Simulation summary

| formula | space group | theory | result | expt. |
|---|---|---|---|---|
| Ca3P2S8 | P-3m1 | r²SCAN | energy above hull (E_hull) 125 meV/atom; cohesive energy 4.03 eV per atom; ρ 2.51 g/cm3 | - |
| C12H6N2S3 | P-1 | r²SCAN + SOC | valence-band spin splitting 0.00 meV; k-linear spin-splitting coefficient of the valence band 0.00 eV Å; conduction-electron spin splitting 0.00 meV; SOC-induced spin-splitting parameter α (conduction band) 0.00 eV Å | - |
| Li2PoS3 | P21/c | r²SCAN | average Bader volume of Li 4.0 Å3; average Bader volume of Po 21.8 Å3; average Bader volume of S 31.6 Å3 | - |
| Rb2Te2 | P-62m | r²SCAN+rVV10 | E_form -1.00 eV per atom | - |
| CrLi4S8U3 | C2/m | r²SCAN | mean Bader effective charge Q_B of Li 0.91 e; mean Bader effective charge Q_B of Cr 1.21 e; mean Bader effective charge Q_B of U 1.95 e; mean Bader effective charge Q_B of S -1.34 e | - |
| Cl5HgNaTl2 | Cmc21 | r²SCAN+rVV10 | mean Bader effective charge Q_B of Na 0.87 e; mean Bader effective charge Q_B of Tl 0.75 e; mean Bader effective charge Q_B of Hg 0.95 e; mean Bader effective charge Q_B of Cl -0.66 e | - |
| La5Ni2Si | I4/mcm | r²SCAN | imaginary part of the dielectric constant due to interband transitions at 3 eV 12; imaginary part of the dielectric constant due to interband transitions at 5 eV 5.7 | - |
| Rh4Sb3Sn | Pm | r²SCAN | bulk modulus B_0 147 GPa | - |
| B2Mg2Rh5W | P4/mbm | r²SCAN | Fermi-level DOS including spin-orbit effects 0.33 per eV per atom; E_coh (SOC) 5.44 eV per atom | - |
| Ba2InPd3Sb4 | P-4m2 | r²SCAN+rVV10 | Ba 5d partial density of states at the Fermi level per eV per Ba atom 0.24; Pd 4d partial density of states at the Fermi level per eV per Pd atom 0.30; In 5s partial density of states at the Fermi level per eV per In atom 0.15; In 5p partial density of states at the Fermi level per eV per In atom 0.14; Sb 5s partial density of states at the Fermi level per eV per Sb atom 0.044; Sb 5p partial density of states at the Fermi level per eV per Sb atom 0.42 | - |
| GaP3Te4Y8 | R-3m | r²SCAN+rVV10 | wavelength of the dip in R(λ) 600 nm; reflectance at the dip 24 % | - |
| Na2SnO3 | C2/c | r²SCAN | E_form -1.93 eV per atom | Na2SnO3 (phase not stated): formation enthalpy = -276 kcal/mol (298 K) |